Calculated properties

Task: estimate the PBE+D3(BJ) result for ordered AuBr₀.₅I₀.₅ [Amm2, orthorhombic] (-2% isotropic strain within the (010) plane) (remark: doubtful).
Answer: elastic strain energy 9.501 meV per atom